MS2 run on TiWTa2 [No. 225], keeping the Ta2WCu lattice finished: density of states within about 0.2 eV of the Fermi level = 1.316 states/eV per atom, mean Fermi velocity = 5.057 10⁵ m/s
HSE12s run on GaMnSi [No. 139] finished: computed band gap = 0.0 eV
DFT (PBEsol) run on ZnCd2MgTe4 [No. 25] finished: volume = 32 Å³/atom
r²SCAN+D3(BJ) run on GaAuSSe [No. 186], keeping the InGaSSe lattice (remark: without LO-TO splitting) finished: top optical phonon = 298 cm-1
PET-OMat-S (machine-learned potential) run on AlAuScLi [No. 216] finished: longitudinal speed of sound in a polycrystal = 4.883 km/s, transverse speed of sound in a polycrystal = 2.805 km/s, elastic Debye temperature = 363.1 K
DFT-LDA run on Cs2MgH4 [I4/mmm], +0.8% uniaxial strain along [100] finished: energy relative to the unstrained cell = 0.100 meV/atom, uniaxial stress, positive in tension = 0.308 GPa
r2SCAN meta-GGA run on HfCa6Se8 [No. 225] finished: computed band gap = 2.3 eV
r2SCAN meta-GGA run on ordered LaP0.5As0.5 [No. 166] finished: bulk modulus = 73 GPa
BLYP run on Mg3CaSr2 [No. 123] finished: density of states within about 0.2 eV of the Fermi level = 0.837 states/eV per atom
optB88-vdW run on NbHf3C4 [No. 47] finished: density of states within about 0.2 eV of the Fermi level = 0.228 states/eV per atom
DFT (PBEsol) run on Sn2Al3RhZr3 [No. 189] (remark: without LO-TO splitting) finished: top optical phonon = 348 cm-1
DFT (PBEsol) run on ilmenite-type MgGeO3, -3% equibiaxial strain in (10-10) finished: lowest optical phonon at the zone centre (negative if imaginary) = 204.5 cm⁻¹